| Compound | Space group | Functional | Remark | Result |
|---|---|---|---|---|
| SrGe2 | P-3m1 | r2SCAN+rVV10 | - | equilibrium crystal shape (ECS) elongation 1.13; flatness of the crystal's equilibrium form 1; percentage of total facet area from the dominant form in the equilibrium morphology 34 %; mean surface energy of the equilibrium morphology 0.77 J/m²; nanoparticle formation energy (size 5 nm) -0.441 eV per atom; sphericity of the Wulff shape 0.94 |
| Cu$_4$Te$_5$Se | Pmmn | r2SCAN+rVV10 | with most of the surface rearranged | equilibrium crystal shape (ECS) elongation 1.01; flatness of the crystal's equilibrium form 1.08; percentage of total facet area from the dominant form in the equilibrium morphology 40 %; mean surface energy of the equilibrium morphology 0.42 J/m²; nanoparticle formation energy (size 5 nm) 0.068 eV per atom; sphericity of the Wulff shape 0.95 |
| Hf$_5$PbSnB$_8$ | P$\bar{6}$m2 | r²SCAN | - | equilibrium crystal shape (ECS) elongation 1; flatness of the crystal's equilibrium form 7.77; percentage of total facet area from the dominant form in the equilibrium morphology 78 %; mean surface energy of the equilibrium morphology 0.77 J/m² |
| RbIn2Te4 | C2/m | r2SCAN+rVV10 | - | equilibrium crystal shape (ECS) elongation 1.59; flatness of the crystal's equilibrium form 1.27; percentage of total facet area from the dominant form in the equilibrium morphology 27 %; mean surface energy of the equilibrium morphology 0.27 J/m²; nanoparticle formation energy (size 5 nm) -0.531 eV per atom; sphericity of the Wulff shape 0.88 |